rev-vdW-DF2 run on the reaction Rh(EtCp)(chd)* → Rh(chd)* + (EtCp)* on Rh(111) precovered with 5.7 NH per nm², 1.57 nm² cell, chd: 1,3-cyclohexadiene (remark: DFT didn't follow the whole path) finished: Rh-C distance in the transition state (breaking bond) = 2.13 Å, magnitude of the transition state's imaginary frequency (rigid slab) = 88 cm-1, net Bader charge on the adsorbate in the transition state = -0.01 e, zero-point correction to the forward barrier = -0.05 eV